First-principles data

r2SCAN predicts that the bcc Mo(110) / 28.5 O atoms per nm² / bcc Mo(110) junction (listed from the bottom up, close-packed rows parallel) (remark: an idealized interface; a lower structure may exist) has an average net charge of the interlayer's oxygen atoms from Bader partitioning of -1.11 e and a shortest O-Mo contact of 1.98 Å.
r2SCAN gives the hcp Ru(0001) / about 4 Å of melt-quenched TiO / hcp Ru(0001) junction (most stable of 3 small samples, stacking sequence given bottom to top, close-packed rows aligned) (remark: a learned potential made the glass) an average net charge of the interlayer's oxygen atoms from Bader partitioning of -1.26 e and an average net charge of the interlayer's titanium atoms from Bader partitioning of 1.82 e.
r2SCAN gives the Ir-Ir contact between fcc (001) faces with interfacial O at 15.2 at/nm² (bottom-up layer sequence, 0° between close-packed rows) (remark: an idealized interface; a lower structure may exist) an average net charge of the interlayer's oxygen atoms from Bader partitioning of -0.89 e and a shortest O-Ir contact of 1.94 Å.
r2SCAN predicts that the fcc Cu(111) / 2.7 O atoms per nm² / hcp Ru(0001) junction (listed from the bottom up, matched at 13:12 surface cells, strained by up to 1.4%, each crystal's close-packed rows turned from the last one's by 16°) (remark: an idealized interface; a lower structure may exist) has an average net charge of the interlayer's oxygen atoms from Bader partitioning of -1.00 e, a shortest O-Cu contact of 1.94 Å and a shortest O-Ru contact of 1.97 Å.
r2SCAN gives the bcc Mo(110) / about 7 Å of melt-quenched MoO2 / fcc Cu(111) junction (the lowest in energy of 3 small samples, listed from the bottom up, matched at 11:14 surface cells, strained by up to 1.7%, each crystal's close-packed rows turned from the last one's by 4°) (remark: a learned potential made the glass; the film has reacted with the leads) an average net charge of the interlayer's oxygen atoms from Bader partitioning of -1.12 e and an average net charge of the interlayer's molybdenum atoms from Bader partitioning of 1.67 e.
r2SCAN predicts that a contact between two silicon-terminated (111) faces of fluorite-phase CoSi$_2$ with 8.2 oxygen atoms per square nanometer in between (aligned leads with parallel close-packed rows, layers given bottom to top) (remark: an idealized interface; a lower structure may exist) has an average net charge of the interlayer's oxygen atoms from Bader partitioning of -1.69 e, a shortest O-Si contact of 1.64 Å and a shortest O-Co contact of 2.08 Å.
r2SCAN gives the B20 CoSi(001)/B20 CoSi(001) interface with 7.8 × 10¹⁴ O atoms/cm² (bottom-up layer sequence, 0° between close-packed rows) (remark: an idealized interface; a lower structure may exist) an average net charge of the interlayer's oxygen atoms from Bader partitioning of -1.66 e, a shortest O-Si contact of 1.63 Å and a shortest O-Co contact of 1.91 Å.
r2SCAN predicts that the Cu-Cu contact between fcc (111) faces with interfacial O at 7.5 at/nm² (aligned leads with parallel close-packed rows, layers given bottom to top) (remark: an idealized interface) has an average net charge of the interlayer's oxygen atoms from Bader partitioning of -1.15 e and a shortest O-Cu contact of 1.94 Å.
r2SCAN gives the CsCl-type RuAl(110)–O–CsCl-type RuAl(110) junction with 7.9 O atoms per nm² (bottom-up layer sequence, 0° between close-packed rows) (remark: an idealized interface) an average net charge of the interlayer's oxygen atoms from Bader partitioning of -1.71 e, a shortest O-Al contact of 1.72 Å and a shortest O-Ru contact of 2.14 Å.
r2SCAN predicts that the hcp Ru(0001) / 7.3 O atoms per nm² / CsCl-type NiAl(110) junction (stacking listed from the bottom, 13:7 coincidence supercell, up to 1.1% strain, close-packed rows aligned) (remark: an idealized interface; a lower structure may exist) has an average net charge of the interlayer's oxygen atoms from Bader partitioning of -1.71 e, a shortest O-Al contact of 1.76 Å, a shortest O-Ni contact of 2.04 Å and a shortest O-Ru contact of 2.23 Å.
r2SCAN gives the metal-to-metal interface of bcc W(001) with an interfacial O dose of 8.3 × 10¹⁴ at/cm² (bottom-up layer sequence, 0° between close-packed rows) (remark: an idealized interface; a lower structure may exist) an average net charge of the interlayer's oxygen atoms from Bader partitioning of -1.18 e and a shortest O-W contact of 1.99 Å.
r2SCAN gives the C11b MoSi$_2$(110)/O/C11b MoSi$_2$(110) junction with 15.5 O atoms/nm² (bottom-up layer sequence, 0° between close-packed rows) (remark: an idealized interface; a lower structure may exist) an average net charge of the interlayer's oxygen atoms from Bader partitioning of -1.63 e, a shortest O-Si contact of 1.61 Å and a shortest O-Mo contact of 1.98 Å.